compound  space group  system  functional  remark  result
(101)-oriented α-cristobalite SiO₂ with a single-silanol surface concentration of 4.9 × 10¹⁴ cm⁻²  -  In atom (in C5H14InO; bonded to 2 C and O, and to O of the surface) of reacted InMe2(OiPr) (turned into C5H14InO (with H from the slab, on O)), at a coverage of 0.61/nm²  r2SCAN+rVV10  other products may be lower  d_min(In–C) 2.14 Å; longest In–C bond length 2.15 Å; length of the In–O bond 2.35 Å; In(adsorbate)-O(surface) bond distance 2.06 Å; height h above the top non-H atom of the adsorbate-free slab 1.7 Å
Y–Ga co-doped polar o-phase ZrO₂ (Pca2_1) with Y on 6.25% and Ga on 6.25% of cation sites, compensated by vacancies on 3.12% of O sites  -  zero external stress, one Zr₂₈Y₂Ga₂O₆₂ SQS supercell, one domain, index 1 for the long axis and 3 for the polar axis, pointing along P relative to fluorite  r2SCAN  not checked against measurements; the polar phase is strongly distorted  elastic stiffness coefficient c11 (Voigt notation) 302 GPa; elastic stiffness coefficient c22 (Voigt notation) 379 GPa; elastic stiffness coefficient c33 (Voigt notation) 374 GPa; elastic stiffness coefficient c23 (Voigt notation) 127 GPa; elastic stiffness coefficient c13 (Voigt notation) 103 GPa; elastic stiffness coefficient c12 (Voigt notation) 126 GPa
loss of F⁻ from RuO₃F₂ on gas-phase electron attachment to leave neutral RuO₃F  -  -  r2SCAN-D4//ωB97X-D3(BJ)  not checked against measurements; the double hybrid and the other functionals disagree  thermochemical threshold at 0 K -1.01 eV
amorphous InGaZnO4 (cooled at 270 K/ps)  -  O atom (bonded to 1 In and 2 Zn at 1.91 to 2.07 Å), defect-free, quenched sample 4  r2SCAN  such values missed their lab check; a learned potential made the glass  C_Q(¹⁷O) 4.59 MHz; asymmetry parameter of the nuclear quadrupole interaction 0.21
gas-phase dissociation AlH2(CF3)⁺ (rearranged) → AlH(CF3)⁺ (rearranged) + H  -  -  ωB97M-V//ωB97X-D3(BJ)  not checked against measurements  D(0 K) -0.05 eV
monoclinic hafnium oxide  P2₁/c, no. 14  lithium interstitial, charge 0, spin 1/2, about C1 symmetry, nucleus: Li with 5 O at 1.82 to 2.11 Å and 2 Hf at 2.43 to 2.60 Å, part of the defect, 2.43 Å from the atom with the most spin  HSE06  this charge is never the stable one  ⁷Li principal hyperfine coupling constant of smallest magnitude -0.12 MHz; intermediate-magnitude principal value of the ⁷Li hyperfine tensor -0.36 MHz; ⁷Li principal hyperfine coupling constant of largest magnitude 2.16 MHz
subsurface interstitial S under the Ir(111) surface  -  1.7 S atoms/nm², most stable site 2.15 to 4.3 Å deep  rev-vdW-DF2  a host atom moved far off its site  largest host-lattice atomic displacement u_max 1.40 Å; host deformation energy 4.32 eV
freestanding 2H-MoS₂ (monolayer, 4% biaxial tensile strain) with one S interstitial inside the sheet  -  -  rev-vdW-DF2  the same atoms are lower as another defect; such values missed their lab check  (0/+1) CTL above the VBM -0.09 eV; (0/+1) CTL below the CBM 1.00 eV; ε(+1/0) vs. vacuum -6.03 eV; (-1/0) CTL above the VBM 1.39 eV; (-1/0) CTL below the CBM -0.49 eV; ε(0/-1) vs. vacuum -4.55 eV
non-crystalline In–Ga–Zn oxide with [In]:[Ga]:[Zn] = 2:1:3  -  O atom (bonded to 1 Ga and 2 Zn; 2.79 Å from the defect) at an O vacancy holding two H (charge +2; as one H on metal and a hydroxyl; the missing O was bonded to 1 In and 3 Zn; nearest metals Zn at 1.7 Å, Zn at 2.2 Å, Zn at 2.2 Å, In at 2.5 Å and Zn at 3.0 Å)  r2SCAN  such values missed their lab check; a learned potential made the glass  C_Q(¹⁷O) -3.70 MHz; asymmetry parameter of the nuclear quadrupole interaction 0.89
a single Cu adatom on Co(0001)  -  unreacted with the surface  r2SCAN+rVV10  this method missed its lab check  adatom binding energy Eb, free-atom reference (positive = bound) 3.38 eV
the gas-phase dissociation Zn(EtCp)2⁻ (rearranged) → Zn(EtCp)⁻ (as loosely held pieces) + EtCp  -  -  ωB97M-V//ωB97X-D3(BJ)  not checked against measurements  D(0 K) 1.10 eV
the reaction Ru(acac)3* → Ru(CH3C(O)CHC(CH2)O)(acac)2* + H* on Ru(0001) precovered with 12.6 Si per nm²  -  1.59 nm² cell, acac: acetylacetonate  r2SCAN+rVV10//rev-vdW-DF2  the same calculation in rev-vdW-DF2 missed its lab check on clean surfaces' barriers; the layer has a lower arrangement that the search missed; the barrier may be far too high, as the path may not begin at the reactant's lowest pose; the surface itself rearranges; the layer rearranges into a lower form than its reference; the search may have missed a lower arrangement of the layer; only an estimate, as no saddle converged; it binds differently on the clean surface  change in apparent activation energy relative to the clean surface, both measured from the gas phase 2.85 eV
layer of atomic bromine adsorbed on silicon-terminated TiSi(210) (cell axes ordered b < c < a)  -  lateral cell area: 0.97 nm²  r2SCAN+rVV10//rev-vdW-DF2  not checked against measurements  adsorbate formation energy averaged over the layer, 9.2 nm⁻², with the chemical potential set by Br₂(g) -1.59 eV; adsorbate formation energy averaged over the layer, 10.3 nm⁻², with the chemical potential set by Br₂(g) -1.37 eV
gaseous SnBr  -  name: tin monobromide  ωB97M-V//ωB97X-D3(BJ)  -  cation relaxation energy (E_relaxed − E_neutral geometry) -0.08 eV; negative-ion energy change on relaxing from the neutral's geometry -0.14 eV
Si(111), with one CH3 on each top Si atom  -  band of the antisymmetric C-H stretch of CH3 bonded to Si (18 modes per cell), 1.2 nm² cell  rev-vdW-DF2  not checked against measurements  IR band intensity per simulation cell (electric field along the surface normal) 0.3 km/mol
reaction dmap* → CH3N(CH3)CHCH(CH3)O* + H* on Ni/Si-terminated NiSi(111)  -  dmap: 1-dimethylamino-2-propoxide  harmonic transition-state theory on rev-vdW-DF2  this method missed its lab check on barriers  log10 kf(200 °C) in s⁻¹ 0.3; log10 kf(300 °C) in s⁻¹ 2.5; log10 kf(400 °C) in s⁻¹ 4.1; log10 of the reverse reaction rate per site in s⁻¹ at unit coverages and 300 °C -0.6
Al(CH3)3 adsorbed on Mo(321)  -  -  RPBE//rev-vdW-DF2  the same calculation in rev-vdW-DF2 missed its lab check on binding energies; some starts fell apart, so it may be short-lived  ΔG of adsorption at 200 °C and a pressure of 10 Pa, harmonic adsorbate model 0.08 eV; ΔG of adsorption at 300 °C and a pressure of 10 Pa, harmonic adsorbate model 0.36 eV; ΔG of adsorption at 400 °C and a pressure of 10 Pa, harmonic adsorbate model 0.64 eV
wz-AlN with a cation-site Gd concentration of 33.3%  -  single-domain (0001) epitaxial film, -3% biaxial strain, alloy modeled by one Al₃₂Gd₁₆N₄₈ SQS  LDA  not checked against measurements  piezoelectric modulus e33 1.13 C m⁻²; piezoelectric modulus e31 -0.91 C m⁻²; piezoelectric modulus e15 -0.84 C m⁻²; e31,eff of a substrate-clamped thin film -1.44 C m⁻²
non-crystalline In–Ga–Zn oxide with [In]:[Ga]:[Zn] = 2:1:2  -  O atom (bonded to 4 In at 2.15 to 2.24 Å), non-defective cell, melt-quench realization 3  HSE06 on r2SCAN geometries  such values missed their lab check; a learned potential made the glass  C_Q(¹⁷O) 2.57 MHz
As migration along the Σ9 (221)[1-10] symmetrical tilt grain boundary in fcc Cu  -  -  r2SCAN  this method missed its lab check  As_Cu–V_Cu pair migration barrier along [1-10] 0.41 eV; As_Cu–V_Cu pair migration barrier along [11-4] 0.69 eV; diffusion barrier of the As interstitial or interstitialcy along [1-10] 0.42 eV; diffusion barrier of the As interstitial or interstitialcy along [11-4] 0.51 eV
a shorted capacitor of wurtzite AlN (0001) between Si-ended CoSi2(111) electrodes  -  8 cation planes thick, fluorite-type CoSi2 strained to fit the film, abrupt single-domain model, planes counted from the interface that the polarization points away from  r2SCAN+rVV10  not checked against measurements; an electrode reconstructed  cation–anion polar displacement along the film normal in cation plane 7 0.59 Å; cation–anion polar displacement along the film normal in cation plane 8 0.63 Å
Sc/F co-substituted polar orthorhombic ZrO₂, Sc at 3.12% of the cation sublattice and F at 1.56% of the anion sublattice  -  zero external stress, one Zr₃₁ScO₆₃F SQS supercell, one domain, index 1 for the long axis and 3 for the polar axis, pointing along P relative to fluorite  LDA  not checked against measurements  elastic stiffness coefficient c44 (Voigt notation) 86 GPa; elastic stiffness coefficient c55 (Voigt notation) 93 GPa; elastic stiffness coefficient c66 (Voigt notation) 129 GPa
one Co atom on a free-standing pristine MoTe₂ monolayer with the trigonal prismatic 1H structure  -  -  HSE06+rVV10 on r2SCAN+rVV10 geometries  not checked against measurements; a trap on the path costs more to leave  permeation barrier across the sheet, referenced to the landing site 1.29 eV
an isolated pair of neutral V and Re atoms  -  lowest electronic state found, relative to the separate atoms  scalar-relativistic r2SCAN  not checked against measurements; r2SCAN's free V atom has a configuration that isn't the lowest in CCSD(T); lacks spin-orbit coupling, which matters here  interatomic potential at 1 Å 122.5 eV; interatomic potential at 1.1 Å 70.17 eV; interatomic potential at 1.2 Å 38.73 eV; interatomic potential at 1.3 Å 19.80 eV; interatomic potential at 1.4 Å 8.645 eV; interatomic potential at 1.5 Å 2.346 eV